DFT results

Formula  Space group  Case  Theory  Remark  Result  experimental value
alpha-cristobalite GeO2  P41212  -  r²SCAN  without LO-TO splitting  highest zone-center phonon 947 cm⁻¹  GeO2 (rutile, P42/mnm): highest zone-centre phonon 870 cm⁻¹ (single crystal, B2g, Raman)
Pb2As3O6Br  P21/m  holes  r2SCAN + spin-orbit coupling  -  Seebeck coefficient at 600 K (doping 1e+18 per cm³) 725 μV/K; Seebeck coefficient at 600 K (doping 1e+19 per cm³) 527 μV/K; Seebeck coefficient at 600 K (doping 1e+20 per cm³) 329 μV/K; Seebeck coefficient at 600 K (doping 1e+21 per cm³) 136 μV/K  -
Rb3AlO3  No. 12  free carriers (electrons)  HSE06 + spin-orbit coupling  -  highest power factor over relaxation time (300 K) 2.6 ×10¹⁰ W/(m K² s); highest power factor over relaxation time (600 K) 7.2 ×10¹⁰ W/(m K² s); highest power factor over relaxation time (900 K) 13 ×10¹⁰ W/(m K² s)  -
La2OSe2  No. 62  temp. 300 K  r2SCAN+rVV10  -  frequency below which heat is carried (50%) 39 cm-1; frequency below which heat is carried (90%) 114 cm-1  -
α-V2C  -  -  r²SCAN  -  rms displacement at 298 K (V, a) 0.057 Å; rms displacement at 298 K (V, b) 0.056 Å; rms displacement at 298 K (V, c) 0.057 Å; rms displacement at 298 K (C, a) 0.062 Å; rms displacement at 298 K (C, b) 0.062 Å; rms displacement at 298 K (C, c) 0.059 Å  -
SrBiCuS3  Cmcm  -  HSE  -  electronic permittivity 7.62; refractive index 2.76; birefringence 0.447; reflectance below the gap 0.219; electronic polarisability 22.4 Å³ per formula unit  -
Hg2ZnO3  No. 36  -  r2SCAN + spin-orbit coupling  The undoped crystal's own electrons and holes change the coefficient by 10 μV/K or more up to 10²⁰ per cm³ at 300 K, up to 10²⁰ at 600 K and up to 10²¹ at 900 K, and the second set's often at heavier doping and lower temperature too. Those values, of which some even have their sign reversed, hang on the gap, and on giving electrons and holes the same relaxation time. r2SCAN usually makes a gap too narrow. HSE06 gives these bands a gap of 0.08 eV  undoped Seebeck coefficient with scattering by density of states (300 K) -96 μV/K; undoped Seebeck coefficient with scattering by density of states (600 K) -139 μV/K; undoped Seebeck coefficient with scattering by density of states (900 K) -127 μV/K  -
CsCu2ICl2  No. 11  free holes  r2SCAN + spin-orbit coupling  -  Seebeck coefficient at 600 K (doping 1e+18 per cm³) 732 μV/K; Seebeck coefficient at 600 K (doping 1e+19 per cm³) 534 μV/K; Seebeck coefficient at 600 K (doping 1e+20 per cm³) 336 μV/K; Seebeck coefficient at 600 K (doping 1e+21 per cm³) 143 μV/K  -
CaAg4Zn2  No. 139  -  r²SCAN  -  phonon energy below which half of the resistivity at 77 K lies 10 meV  -
ScNbPt2Sn2  Pmn21  -  r2SCAN + spin-orbit coupling  The undoped crystal's own electrons and holes change the coefficient by 10 μV/K or more up to 10¹⁸ per cm³ at 600 K and up to 10¹⁹ at 900 K, and the second set's often at heavier doping and lower temperature too. Those values, of which some even have their sign reversed, hang on the gap, and on giving electrons and holes the same relaxation time. HSE06 gives these bands a gap of 0.88 eV  undoped carriers of each sign (300 K) 6.3e+14 per cm³; undoped carriers of each sign (600 K) 5.2e+17 per cm³; undoped carriers of each sign (900 K) 6.8e+18 per cm³  -
Ag3VO4  No. 15  free holes  r2SCAN + spin-orbit coupling  The undoped crystal's own electrons and holes change the coefficient by 10 μV/K or more up to 10¹⁸ per cm³ at 900 K, and the second set's often at heavier doping and lower temperature too. Those values hang on the gap, and on giving electrons and holes the same relaxation time. r2SCAN usually makes a gap too narrow. HSE06 gives these bands a gap of 2.03 eV  Seebeck coefficient at 300 K (doping 1e+18 per cm³) 615 μV/K; Seebeck coefficient at 300 K (doping 1e+19 per cm³) 418 μV/K; Seebeck coefficient at 300 K (doping 1e+20 per cm³) 228 μV/K; Seebeck coefficient at 300 K (doping 1e+21 per cm³) 81 μV/K  -
BaRhRuO6  No. 149  temp. 600 K  r²SCAN  -  median speed (heat carriers along the best direction) 2.1 km/s; median lifetime (heat carriers along the best direction) 2.4 ps  -